- wurtzite GaN in P63mc, Al on Ga's site next to Mn on Ga's site, charge -1, spin 5/2, about C1 symmetry, nucleus: Ga with 4 N at 1.91 to 1.96 Å, 3.18 Å from the atom with the most spin: PBEsol on HSE06 geometries ⁶⁹Ga quadrupole coupling constant -9.83 MHz, Voronoi spin population of the atom 0.010 electrons